Within r²SCAN+rVV10, the reaction As2(g) → As2* (adsorption of a growth species) on clean GaP(110) (1.25 nm² cell) is found to have a change in the cell's outward dipole (with the molecule adsorbed, from the slab before adsorption) of -0.09 e Å.

Within r²SCAN+rVV10, the reaction Br* + H* → HBr(g) (recombinative desorption) at two neighbouring top atoms (C-Br and C-H) on otherwise H-covered diamond(111) (0.88 nm² cell) (remark: a structure isn't fully relaxed) is found to have a reaction-induced change in the cell's outward surface dipole, with any gaseous byproduct removed, relative to the surface before the step of 0.14 e Å.

Within r²SCAN+rVV10, the reaction SiH4(g) + Cl* → SiH3* + HCl(g) (exchange with a surface group; the two bonds swap partners) at a surface Si atom on Cl-covered Si(111) (1.15 nm² cell) is found to have an outward dipole moment of the cell at the transition state relative to the unreacted surface of 0.13 e Å, a Hirshfeld charge on the reacting Cl atom in the transition state of -0.14 e, a Hirshfeld charge on the reacting H atom in the transition state of 0.00 e and a reaction-induced change in the cell's outward surface dipole, with any gaseous byproduct removed, relative to the surface before the step of 0.11 e Å.

Within r²SCAN+rVV10, the reaction OH* + NH3 → NH2* + H2O (surface group's replacement) on hydroxylated m-HfO2(-111) surface with 2.3 nm⁻² terminal and 2.3 nm⁻² bridging OH (lateral cell size 1.31 nm²) is found to have a reaction-induced change in the cell's outward surface dipole, with any gaseous byproduct removed, relative to the surface before the step of 0.19 e Å.

Within r²SCAN+rVV10, the etch step (*Si)2SiCl2 + H(g) → (*Si)SiHCl2 + *Si• (H• breaking the Si-Si back bond; once the site has reacted with 1 Cl2) on Si0.5Ge0.5(100)-(2×1), with one Cl on each dimer atom (at a site with one Si that starts bonded to Cl at 2.04, Cl at 2.06, Si at 2.33 and Si at 2.33 Å, whose 2.33 Å bond breaks, 1.22 nm² cell) (remark: includes the strain of a crowded layer; one random arrangement of the alloy) is found to have a dipole moment change Δμz per cell (z pointing out of the surface, after minus before the step, any volatile product removed) of 0.06 e Å.

Within r²SCAN+rVV10, the reaction Ti(NMe2)3* → Ti(NMe2)2* + NMe2* (further dissociation; following Ti(NMe2)4 → Ti(NMe2)3* + NMe2*; the grafted Ti is bonded to three O of the surface) on adsorbate-free anatase TiO2(101) (lateral cell size 1.16 nm²) is found to have a change in the supercell's outward dipole moment upon forming the adsorbed products from the surface before the step of 0.00 e Å.

The etch step *OH + *OH → *O + H2O(g) (H2O forming from OH and a neighbouring OH; once the site has reacted with 2 HF) on pristine rutile SnO2(110) (1.29 nm² slab model) was studied in r²SCAN+rVV10 (remark: sensitive to the slab's thickness), where its outward dipole moment of the cell at the TS relative to the unreacted surface equals -0.19 e Å, its highest occupied orbital energy ε_HOMO of the slab relative to E_vac (post-step, any volatile product removed) equals -8.31 eV, its bottom of the slab's unoccupied states relative to vacuum at the end of the step, with any evolved gas removed equals -7.00 eV and its dipole moment change Δμz per cell (z pointing out of the surface, after minus before the step, any volatile product removed) equals -0.35 e Å.

The etch step (*Ge)(*GeH)2GeH + Br2(g) → (*GeH)2GeHBr + *GeBr (Br2 breaking the Ge-Ge back bond) on Ge(110), with one H on each top Ge atom (1.36 nm² cell) was studied in r²SCAN+rVV10, where its dipole moment change Δμz per cell (z pointing out of the surface, after minus before the step, any volatile product removed) equals -0.39 e Å.

Within r²SCAN+rVV10, the reaction O-H* + Si(NMe2)4 → O-Si(NMe2)3* + HNMe2 (first ligand exchange) on hydroxylated Al2O3(0001) of the α phase, with 15.3 bridging OH groups per nm² (lateral cell size 1.37 nm²) is found to have a reaction-induced change in the cell's outward surface dipole, with any gaseous byproduct removed, relative to the surface before the step of 0.01 e Å.

Within r²SCAN+rVV10, the etch step CH2F2(g) → CH2F (on 1 O) + F (on 2 Ga), with the surface's O-Ga formed (CH2F2 breaking its C-F bond) on clean (010) face of beta-Ga2O3 (1.37 nm² slab model) (remark: the surface is metastable, as it has a lower form) is found to have a change in the slab's outward dipole per simulation cell from the unreacted surface to the products before desorption of 0.03 e Å.

The etch step (*NH)SiF(CH3)2 + HF(g) + NH3(g) → *NH2 + NH3(g) + SiF2(CH3)2(g) (HF breaking the last Si-N back bond, with NH3 as the proton's relay) on SiO2(101) surface in the α-cristobalite phase with a silanol number of 4.9 OH/nm² (single silanols) (1.63 nm² slab model) was studied in r²SCAN+rVV10, where its dipole moment change Δμz per cell (z pointing out of the surface, after minus before the step, any volatile product removed) equals -0.26 e Å.

Within r²SCAN+rVV10, the etch step *ZrF2 + *O + HF(g) + H2O(g) → *ZrF2-F + *O-H + H2O(g) (HF splitting its H-F bond over ZrF2 and O, with H2O as the proton's relay) on fluorinated monoclinic ZrO2(001), with 7.5 bridging F per nm² (1.07 nm² slab model) is found to have a dipole moment change Δμz per cell (z pointing out of the surface, after minus before the step, any volatile product removed) of -0.04 e Å.

Within r²SCAN+rVV10, the reaction BCl3 → BCl2* + Cl* (dissociative adsorption) on bare wurtzite ZnO(10-10) (1.34 nm² cell) is found to have a change in the supercell's outward dipole moment upon forming the adsorbed products from the surface before the step of -0.09 e Å.

The reaction N-H* + WF6 → N-WF5* + HF (first ligand exchange) on β-Si3N4(10-10) slab with 4.5 NH2 and 4.5 NH surface sites per nm² (lateral cell size 1.32 nm²) was studied in r²SCAN+rVV10 (remark: other bonds change too), where its outward dipole moment of the cell at the transition state relative to the unreacted surface equals -1.02 e Å, its highest occupied orbital energy E_HOMO of the reacted slab (vacuum level at zero, any gaseous product desorbed) equals -6.01 eV, its position of the reacted slab's lowest empty electronic state relative to E_vac after release of any product gas equals -3.92 eV and its reaction-induced change in the cell's outward surface dipole, with any gaseous byproduct removed, relative to the surface before the step equals -0.99 e Å.

The reaction C3H8(g) → CH(CH3)2* + H* (dissociative adsorption; CH(CH3)2 goes to the Al atom and H to the N atom) at two top atoms that face each other across a trough (bare Al and bare N) on adsorbate-free AlN(10-10) (lateral cell size 1.23 nm²) was studied in r²SCAN+rVV10, where its outward dipole moment of the cell at the transition state relative to the unreacted surface equals 0.18 e Å and its change in the supercell's outward dipole moment upon forming the adsorbed products from the surface before the step equals 0.06 e Å.

The reaction Te(C2H5)2(g) → TeC2H5* + C2H5* (dissociative adsorption; TeC2H5 goes to the In atom and C2H5 to the P atom) at two bonded surface atoms (bare In and bare P) on adsorbate-free InP(110) (lateral cell size 1.47 nm²) was studied in r²SCAN+rVV10, where its outward dipole moment of the cell at the transition state relative to the unreacted surface equals 0.52 e Å and its change in the supercell's outward dipole moment upon forming the adsorbed products from the surface before the step equals 0.09 e Å.